DFT results

Zn2AgB (R3m)
functional: r²SCAN+SOC
electronic density of states near the Fermi level (within about 0.2 eV): 0.209 states/eV per atom
average v<sub>F</sub>: 9.570 10⁵ m/s

Cr3Si-type PtTa<sub>3</sub>
functional: DFT (LDA)
electronic density of states near the Fermi level (within about 0.2 eV): 1.206 states/eV per atom
Hill shear modulus: 103.7 GPa
Hill-averaged Young's modulus: 273.7 GPa
second-order elastic constant C<sub>11</sub>: 478.5 GPa
second-order elastic constant C<sub>12</sub>: 140.8 GPa
second-order elastic constant C<sub>44</sub>: 73.99 GPa